Calculated properties

Task: estimate the DFT-HSE06 result for the point defect Cl$_\text{O}$ in PbAs$_2$O$_6$ (space group P$\bar{3}$1m, trigonal) (remark: further charges may be stable).
Answer: (+1/−1) level relative to the valence band maximum 2.76 eV and (+1/−1) level's depth below the conduction band minimum 1.10 eV

Task: estimate the r2SCAN+rVV10 with HSE06 band edges result for Br on Se's site in K2GeSe3 (space group P-1) (site 2i at 0.37 0.81 0.92).
Answer: (+1/0) level relative to the valence band maximum 1.45 eV, donor ionization energy (+1/0) 1.22 eV, acceptor ionization energy (0/−1) 1.64 eV and (0/−1) level's depth below the conduction band minimum 1.02 eV

Task: estimate the r2SCAN with HSE06 band edges result for the point defect Cu$_\text{i}$ in 3R-copper scandium oxide.
Answer: (+1/0) level relative to the valence band maximum 2.62 eV, donor ionization energy (+1/0) 0.97 eV, acceptor ionization energy (0/−1) 2.93 eV and (0/−1) level's depth below the conduction band minimum 0.67 eV

Task: estimate the r2SCAN with HSE06 band edges result for the point defect Mn$_\text{Zr}$ in Bi$_2$PdZrO$_6$ (space group C2, monoclinic) (remark: further charges may be stable; Its formation energy is below zero at every Fermi level, so either the crystal takes up this defect in bulk, or a competing phase that would limit it isn't listed).
Answer: (+3/0) level relative to the valence band maximum 0.01 eV and (+3/0) level's depth below the conduction band minimum 2.61 eV

Task: estimate the r2SCAN with HSE06 band edges result for the point defect Mg$_\text{Y}$ in Y$_6$WO$_{12}$ (space group R$\bar{3}$, rhombohedral) (remark: further charges may be stable).
Answer: (+1/−1) level relative to the valence band maximum 1.16 eV and (+1/−1) level's depth below the conduction band minimum 3.38 eV

Q: What does r2SCAN+rVV10 with HSE06 band edges give for the point defect Er$_\text{Cd}$ in Ag$_2$CdGeTeSe$_3$ (space group Cm, monoclinic) (remark: 4f levels left out)?
A: The (+1/0) level relative to the valence band maximum is 0.69 eV and the donor ionization energy (+1/0) is 0.01 eV.

Q: What does r2SCAN+rVV10 with HSE06 band edges give for interstitial Hf in 1T-HfS2 (space group P-3m1) (remark: further charges may be stable)?
A: The (+4/+3) level relative to the valence band maximum is 1.23 eV and the (+4/+3) level's depth below the conduction band minimum is 0.63 eV.

Task: estimate the DFT-HSE06 result for V on Ca's site in CaF2 (space group Fm-3m).
Answer: (+3/+2) level relative to the valence band maximum 0.88 eV, (+3/+2) level's depth below the conduction band minimum 8.57 eV, (+2/+1) level relative to the valence band maximum 1.99 eV, (+2/+1) level's depth below the conduction band minimum 7.46 eV, (+1/0) level relative to the valence band maximum 5.46 eV and donor ionization energy (+1/0) 3.99 eV

Task: estimate the r2SCAN+rVV10 with HSE06 band edges result for the point defect Cl$_\text{S}$ in niobium trisulfide-I (site 2i at 0.04 0.13 0.84).
Answer: (+1/−1) level relative to the valence band maximum 0.58 eV and (+1/−1) level's depth below the conduction band minimum 0.51 eV

Task: estimate the r2SCAN with HSE06 band edges result for the point defect O$_\text{F}$ in BaGaF$_5$ (space group P2$_1$2$_1$2$_1$, orthorhombic) (site 4a at 0.02 0.86 0.0).
Answer: acceptor ionization energy (0/−1) 3.59 eV and (0/−1) level's depth below the conduction band minimum 4.95 eV

Q: What does r2SCAN+rVV10 with HSE06 band edges give for the point defect V$_\text{Al}$ in BaGaAlTe$_4$ (space group P4/nbm, tetragonal) (remark: further charges may be stable)?
A: The (+2/+1) level relative to the valence band maximum is 0.31 eV, the (+2/+1) level's depth below the conduction band minimum is 1.35 eV, the (+1/−1) level relative to the valence band maximum is 0.68 eV and the (+1/−1) level's depth below the conduction band minimum is 0.99 eV.

Q: What does DFT-HSE06 give for the point defect Co$_\text{Li}$ in ordered LiTa$_{0.75}$Nb$_{0.25}$O$_3$ (space group R3, rhombohedral) (site 3a at 0 0 0.75) (remark: further charges may be stable)?
A: The (+4/+3) level relative to the valence band maximum is 0.01 eV, the (+4/+3) level's depth below the conduction band minimum is 5.17 eV, the (+3/+2) level relative to the valence band maximum is 0.90 eV, the (+3/+2) level's depth below the conduction band minimum is 4.29 eV, the (+2/+1) level relative to the valence band maximum is 1.82 eV and the (+2/+1) level's depth below the conduction band minimum is 3.36 eV.

Task: estimate the DD-RSH-CAM result for the point defect V$_\text{O}$ in Lu$_2$Ge$_2$O$_7$ (lutetium pyrogermanate) (space group P$\bar{1}$, triclinic) (site 2i at 0.04 0.9 0.64) (remark: further charges may be stable).
Answer: (+2/0) level relative to the valence band maximum 4.62 eV and (+2/0) level's depth below the conduction band minimum 2.29 eV

Task: estimate the DFT-HSE06 result for the point defect N$_\text{O}$ in S$_2$I$_2$O$_{11}$ (iodyl disulfate) (space group P2$_1$/c, monoclinic) (site 4e at 0.25 0.22 0.81).
Answer: (+1/0) level relative to the valence band maximum 0.81 eV, donor ionization energy (+1/0) 3.52 eV, acceptor ionization energy (0/−1) 1.92 eV and (0/−1) level's depth below the conduction band minimum 2.42 eV

Q: What does r2SCAN with HSE06 band edges give for the point defect N$_\text{i}$ in Y$_2$(CN$_2$)$_3$ (yttrium carbodiimide) (space group C2/m, monoclinic)?
A: The (−1/−3) level relative to the valence band maximum is 2.95 eV and the (−1/−3) level's depth below the conduction band minimum is 0.62 eV.

Task: estimate the DD-RSH-CAM result for the point defect N$_\text{S}$ in BaBiBS$_4$ (space group C2/m, monoclinic) (site 8j at 0.14 0.25 0.57).
Answer: (+1/0) level relative to the valence band maximum 1.21 eV, donor ionization energy (+1/0) 2.06 eV, acceptor ionization energy (0/−1) 1.24 eV and (0/−1) level's depth below the conduction band minimum 2.03 eV